DFT results

trigonal Cr$_{2}$NCl (P3m1), (11-20) slab, t$_{film}$ = 4.7 Å; DFT (PBE) (remark: doubtful: the gap is so narrow that the bands may be crossed or inverted); calculated band gap: 0.07 eV
ordered Hf$_{0.5}$Zr$_{0.5}$S$_{2}$, isolated sheet; DFT (PBEsol); calculated band gap: 1.01 eV
monoclinic Bi$_{2}$O$_{2}$ClBr (P2$_{1}$/m); HSE06@PBE; calculated band gap: 3.25 eV
SnSi3 (P3m1); hybrid DFT (HSE06); calculated band gap: 0.48 eV
tetragonal In$_{2}$GaAs$_{3}$ (I-4m2), (100) slab, t$_{film}$ = 4.2 Å; PW91; calculated band gap: 1.14 eV
trigonal Ga$_{2}$AlP$_{2}$As (P3m1), (11-20) slab, t$_{film}$ = 7.9 Å; DFT (r2SCAN); calculated band gap: 1.50 eV
rhombohedral NaLiTaNbO$_{6}$ (R3); DFT (PBEsol); calculated band gap: 3.17 eV
hexagonal La$_{2}$NiSi$_{3}$ (P-6m2), (11-20) slab, t$_{film}$ = 4.0 Å; DFT (LDA); calculated band gap: 0.00 eV
CuPt-ordered GaP$_{0.5}$As$_{0.5}$, (11-20) slab, t$_{film}$ = 8.0 Å; HSE06@PBE; calculated band gap: 1.81 eV [measured: bulk GaP0.5As0.5 (alloy, F-43m): band gap = 2.05 eV]
w-BN (P6$_{3}$mc), (10-10) slab, t$_{film}$ = 4.4 Å; revTPSS; calculated band gap: 4.77 eV [measured: bulk BN (h-BN, P63/mmc): band gap = 5.97 eV (approximate)]
2H-Si$_{0.5}$Ge$_{0.5}$, (11-20) slab, H-capped slab of thickness 7.9 Å; HSE06@PBE; calculated band gap: 2.32 eV [measured: Si0.5Ge0.5 (alloy, amorphous): optical gap = 1.43 eV (film, hydrogenated a-Si,Ge:H, about 50 at.% Ge, magnetron sputtered, Tauc plot)]
orthorhombic Zn$_{5}$S$_{3}$SeTe (Imm2), (100) slab, t$_{film}$ = 3.9 Å; hybrid DFT (HSE06); calculated band gap: 2.77 eV